## TiSi2 (titanium silicide) in Fddd, C54 structure, b < a < c, uniaxial strain perpendicular to (001), in-plane lattice parameters fixed
r2SCAN results
volume change at 1.2% tensile strain: 1.2 %
volume change at 3% tensile strain: 3.0 %
volume change at 6% tensile strain: 6.0 %
volume change at 9% tensile strain: 9.0 %

## bare MnO(100), reaction Mn* + 2 Hacac(g) → Mn vacancy holding 2 H + Mn(acac)2(g) at a top Mn atom (originally bonded to 5 O), 1.35 nm² cell
HSE06-D3(BJ)//r2SCAN+rVV10 results
remark: r2SCAN+rVV10 missed its lab check on which materials etch
overall reaction energy per atom removed: 0.07 eV

## a free-standing (112) film of 6 cation layers cut from anatase (I41/amd) TiO2, with 1 × (O added as a peroxide) on each face per 29 Å² cell
HSE06 on r2SCAN+rVV10 geometries results
remark: not checked against measurements; the k-mesh can miss a band edge
E_vac − E_CBM(bulk) averaged over both faces: 5.38 eV

## wurtzite Al0.75Sc0.25N with 8.33% La on the cation sublattice, (0001) growth plane, -1% biaxial strain, disorder represented by a single quasi-random Al32Sc12La4N48 supercell
r2SCAN results
remark: not checked against measurements
a-axis lattice constant: 3.263 angstrom
lattice parameter c: 5.156 angstrom

## gaseous SO2F, name: fluorodioxosulfur
CCSD(T)//ωB97X-D3(BJ) results
adiabatic electron affinity EA_ad: 3.88 eV

## Pca2₁ HfO2 with 6.25% Si on the cation sites, (111) growth plane, +2% biaxial strain, disorder represented by a single quasi-random Hf30Si2O64 supercell
PBEsol results
remark: not checked against measurements; the polar phase is strongly distorted
⟨ε^S⟩, static relative permittivity: 28.7
film k value (static, out-of-plane, fixed strain): 27.1
orientationally averaged ε∞: 5.01
low-frequency dielectric constant along [100], the long axis, at constant strain: 20.1
εb at fixed strain (static): 32.0
static k value along the polar c axis at fixed strain: 33.9

## intermetallic Al3Sc in Pm-3m, Mo substituting for Al at the (111) antiphase boundary, fault vector 1/2[1-10]
r2SCAN (VASP) results
remark: not checked against measurements
ΔE_seg (site adjacent to the fault plane, nearest position, negative = segregation favored): -0.038 eV
segregation energy at the lowest-energy site near the fault (negative = bound): -1.047 eV
change in the fault energy per 1% of sites (of the Al sites, estimated for a dilute random solution): -9.6 mJ/m²

## amorphous In-Ga-Zn oxide (In:Ga:Zn = 1:2:1), O atom (bonded to 1 Ga and 3 Zn at 1.93 to 2.02 Å), defect-free, quenched sample 4
r2SCAN results
remark: such values missed their lab check; a learned potential made the glass
¹⁷O quadrupolar coupling constant C_Q: 1.45 MHz
electric-field-gradient (EFG) asymmetry η: 0.56

## amorphous form of Ti35Si22N43, nonmagnetic calculation
RPBE on rescaled r2SCAN cells results
remark: not checked against measurements; a learned potential made the glass
density: 3.87 g cm⁻³

## gas-phase dissociative ionization e⁻ + SnMeF → SnMe⁺ + F + 2 e⁻
CCSD(T)//ωB97X-D3(BJ) results
remark: not checked against measurements
thermochemical threshold at 0 K: 11.88 eV

## InGaZnO4 in a low-density amorphous state at 5.53 g/cm³, O atom (bonded to 1 In and 2 Ga at 1.86 to 2.17 Å), undefected host, quenched structure no. 2
r2SCAN results
remark: such values missed their lab check; a learned potential made the glass
¹⁷O quadrupolar coupling constant C_Q: 3.60 MHz
electric-field-gradient (EFG) asymmetry η: 0.24

## substitutional nitrogen impurity (N_O) in an amorphous oxide of In and Ga in the atomic ratio 1:2, where the host O had one 1.84 Å bond to Ga and two bonds to In of 2.11 and 2.19 Å
HSE06 results
remark: a learned potential made the glass; not checked against measurements, and a related check on crystals missed; one site in one model
ΔE for filling V_O with ½N2 (q = 0 → -1, EF = E_CBM, negative if favorable): 0.02 eV
ΔE for filling V_O with ½N2 (q = +2 → -1, EF = E_CBM, negative if favorable): -1.45 eV

## Si(001)-(2×1):H, reaction H* + H* → H2(g) (recombinative desorption) at the two atoms of one dimer (Ge-H and Ge-H), periodic surface cell, 2.36 nm²
r2SCAN+rVV10 results
remark: this method missed its lab check on barriers
activation energy barrier (Ea): 2.28 eV
reverse barrier from the adsorbed products: 0.80 eV

## gaseous PH2(NHMe), name: (methylamino)phosphine
binary-encounter-Bethe (BEB) theory on Hartree-Fock orbitals with an ωB97M-V threshold results
remark: not checked against measurements
maximum total electron-impact ionization cross section: 9.41 Å²
electron energy at the peak of the ionisation cross section: 70 eV

## gaseous Zr(OMe)4(NH3), name: amminetetramethoxozirconium
r2SCAN-D4//ωB97X-D3(BJ) results
remark: not checked against measurements
vertical ionisation energy (VIE): 8.22 eV
adiabatic ionization energy: 7.83 eV

## an isolated pair of neutral Cl and Te atoms, lowest electronic state found, relative to the separate atoms
scalar-relativistic ωB97M-V results
remark: not checked against measurements
interatomic potential at 0.25 Å: 9224.7 eV
interatomic potential at 0.3 Å: 6155.8 eV
interatomic potential at 0.35 Å: 4169.9 eV
interatomic potential at 0.4 Å: 2928.7 eV
interatomic potential at 0.45 Å: 2129.9 eV
interatomic potential at 0.5 Å: 1596.8 eV

## reaction Al(C2H5)(acac)* → Al(acac)* + C2H5* on Al/Rh-terminated RhAl(110), acac: acetylacetonate
optB88-vdW//rev-vdW-DF2 results
remark: this method puts whole depositions too far uphill
surface reaction energy ΔE, each adsorbate in its own cell: 0.30 eV

## fcc Rh(100) with one surface Rh vacancy per cell, 116 Å² surface cell
PBEsol + Boltzmann transport results
remark: the same calculation in r2SCAN missed its lab check
diffuse scattering fraction 1 - p (0 for specular scattering): 0.611
resistivity increase due to surface scattering times film thickness, per surface, for thick films: 4.09 μΩ cm nm
defect cross-section for diffuse scattering: 26.6 Å²
Δ(ρt) relative to the clean surface, per defect per nm²: 1.78 μΩ cm nm

## a-Al2O3 functionalized with OH at 7.2 groups/nm², intact adsorbed AlMeCl2, at a coverage of 0.90/nm²
r2SCAN on r2SCAN+rVV10 geometries results
remark: one small patch, and a learned potential made the glass; the surface is metastable, as it has a lower form
vacuum level (VL) shift due to the adsorbate, referenced to the adsorbate-free surface: 0.52 eV

## V_O in a-In-Zn-O (In:Zn = 1:5), average of 8 sites, O surrounded by 1 In + 3 Zn
HSE06 results
remark: a learned potential made the glass; probably too shallow; leaves out levels buried in the valence band; some of its traps are shallow in r2SCAN, and may ionise in a larger cell
occupied Kohn–Sham defect level relative to the CBM, q = 0: -0.86 eV

## bare Cu(111), reaction [C4H9S]* + Si2Cl6 → Cl* + [C4H9S]Si(SiCl3)Cl2 at a full inhibitor layer of butanethiol (bound by BuSH → C4H9S* + ½ H2; 6.1 per nm²), 1.48 nm² cell
rev-vdW-DF2//r2SCAN+rVV10 results
remark: not checked against measurements; a surface atom is drawn up, over an unknown barrier; an inhibitor lifts off the surface, over an unknown barrier; from a constrained structure, not a true saddle
ETS − E(separated reactants): 2.60 eV
ΔE‡ (from the adsorbed state): 2.94 eV

## beta-Si3N4 in P63/m, C on Si's site next to P on Si's site, charge 0, spin 1/2, about C1 symmetry, nucleus: Si with 4 N at 1.72 to 1.76 Å, 2.73 Å from the atom with the most spin
DD-PBE0 on HSE06 geometries results
remark: the isotropic part lacks core polarization
²⁹Si isotropic hf coupling (Axx + Ayy + Azz)/3: -48.6 MHz
A_dip(²⁹Si) (A∥ = A_iso + 2A_dip): -2.56 MHz

## ferroelectric Pca2_1 Hf0.5Zr0.5O2(001) film sandwiched between Ti-terminated TiN(111) electrodes under short-circuit conditions, 8 cation planes thick, ordered alloy, rock-salt TiN strained to fit the film, abrupt single-domain model, polarization counted from cubic fluorite, with 1/6 O added for each outermost cation at its top interface, at the top electrode
RPBE on r2SCAN+rVV10 geometries results
remark: the same calculation in r2SCAN+rVV10 missed its lab check; sensitive to spin; includes any change in the interface's bonding
ferroelectric modulation of the electron barrier height (polarisation away from minus towards the electrode): -0.08 eV

## hydroxylated α-cristobalite SiO2(101) surface with a single-silanol density of 4.9 OH/nm², etch step (*NH)(*O)2SiF + HF(g) → (*O)2SiF2···*NH2 (HF adding across the Si-N back bond; NH in place of one of the site's O neighbours), 1.63 nm^2 surface supercell
r2SCAN+rVV10 results
remark: not checked against measurements
ΔE_ads before reaction (negative if bound): -0.50 eV
ΔE from the separated reactants to the product: -0.53 eV
best-site reaction energy, ΔEr, with the separated reactants as the zero of energy: -0.62 eV

## clean Ru(0001), inhibitor layer of CF3COOH (bound by CF3COOH → C2O2F3* + ½ H2), simulation cell cross-section 1.57 nm²
RPBE//r2SCAN+rVV10 results
remark: r2SCAN+rVV10 missed its lab check on layers' densities and losses
differential reaction energy per molecule between coverages of 4.4 and 5.1 nm⁻²: 0.12 eV
differential reaction energy per molecule between coverages of 5.1 and 5.7 nm⁻²: 1.48 eV
differential reaction energy per molecule between coverages of 5.7 and 6.3 nm⁻²: 2.24 eV
differential reaction energy per molecule between coverages of 6.3 and 7 nm⁻²: 5.05 eV

## surface reaction TiBr4* + AlH2* → AlH2Br* + TiBr3* on the Al-terminated γ-TiAl(110) surface
harmonic transition-state theory on r2SCAN+rVV10//rev-vdW-DF2 results
remark: the same calculation in rev-vdW-DF2 missed its lab check on barriers; a bond is so stretched that an adsorbate may be little more than its pieces; the energy of spin polarization is rev-vdW-DF2's; the slab's lower magnetic state isn't used
log10 of the site-normalized backward rate constant in s⁻¹ at unit coverages, 300 °C: 8.9

## the aqueous cleavage of the In-As bond of In(OH)2(H2O)-AsH2 (a cluster model of InAs) by acetic acid, 3 further explicit waters, etchant at 1 mol/L, an alternative to the lowest path found, a path on which the metal first binds the new group
r2SCAN-D4/SMD//B3LYP-D4 results
remark: this method missed its lab check; the vibrations don't confirm a saddle; the metal has fewer neighbors than in many solids, so may react far more easily than its film; the metal may hold too few waters; ωB97M-V's barriers on metals are below measured ones
effective activation Gibbs energy at 25 °C (maximum rise above the lowest preceding minimum, reactants included): 94.7 kJ/mol

## first intermediate in the aqueous cleavage of the Ge-O bond of Ge(OH)3-OGe(OH)3 (a cluster model of GeO2) by HF2⁻ with NH4⁺, 3 further explicit waters, etchant at 1 mol/L, its parts already together, associative path; at this point: adduct
B3LYP-D4/C-PCM results
interatomic distance r(Ge-O) for the bond to the departing group: 1.935 angstrom
interatomic distance between Ge and F in the new bond: 1.856 angstrom
∠(new ligand–central atom–leaving group): 179 degrees

## H3O⁺-mediated hydrolysis of the Si–N bond of the SiO_xN_y model cluster Si(OSiH3)(NH2)2-NHSiH3 in water, 3 added explicit waters, c(etchant) = 1 mol/L, along the associative path
PBE0-D3(BJ)/SMD//B3LYP-D4 results
remark: this method missed its lab check
G_rel of the 4th intermediate (adduct, 25 °C, separated reactants as reference): -30.1 kJ/mol
free energy of TS5 (3 H transfers) relative to isolated reactants at 25 °C: -16.3 kJ/mol
relative Gibbs energy of intermediate 5 (adduct, 25 °C, separated reactants = 0): -70.1 kJ/mol
TS6 Gibbs energy vs. free reactants (Si-N bond rupture, 25 °C): -48.5 kJ/mol
ΔG of the product complex vs. separated reactants (25 °C): -94.8 kJ/mol

## Si42C10O64 model of amorphous silicon oxycarbide containing 9 at.% carbon and no hydrogen, reaction Si-C + NH3 → Si-NH2 + H-C of one molecule with one Si-C bond, at one 1.96 Å bond picked for a low product, with the attacked Si bonded to 3 O and 1 C, and the leaving C to 4 Si at angles of 105°, 106° and 127° to the bond
PBE0-D3(BJ) on r2SCAN+rVV10 geometries results
remark: not checked against measurements; the glass is a bond-switching model; other bonds change too
energy of the pre-reaction complex relative to the gas-phase molecule and the bare glass: -0.60 eV

## m-HfO2, Co interstitial (Co_i), charge +2, spin 1/2, about Ci symmetry, nucleus: Hf with 7 O at 2.05 to 2.23 Å and 1 Co at 2.53 Å, 2.53 Å from the atom with the most spin, mean of 2 alike
HSE06 results
remark: hardly checked against measurements for such a metal; the isotropic part lacks core polarization
¹⁷⁷Hf A-tensor eigenvalue of smallest magnitude: -0.01 MHz
¹⁷⁷Hf A-tensor eigenvalue of intermediate magnitude: -0.65 MHz
largest-magnitude principal value of the ¹⁷⁷Hf hyperfine tensor: -1.04 MHz

## a-Al2O3 on a-SiO2, interstitial H (charge +1; 4.0 Å into the amorphous Al2O3 from the interface; nearest its centre are H at 0.0 Å, O at 1.0 Å and O at 2.2 Å) in a stack
PBEsol on HSE06 geometries results
remark: atoms' shifts narrowly missed their lab check; one small model of the interface
defect-induced initial-state O 1s core-level shift for one atom 1.0 Å from the defect center: 2.96 eV
defect-induced initial-state O 1s core-level shift for one atom 2.2 Å from the defect center: 0.67 eV
defect-induced initial-state O 1s core-level shift for one atom 2.3 Å from the defect center: 0.83 eV
defect-induced Al 2p core-level binding energy shift (initial-state approximation, single atom at 2.3 Å from the defect centre, lower-valued of 2 groups there): 1.22 eV
initial-state Al 2p BE shift due to the defect for the atom with the higher of 2 distinct values 2.3 Å from its center: 1.36 eV
defect-induced initial-state O 1s core-level shift for one atom 2.7 Å from the defect center: 0.53 eV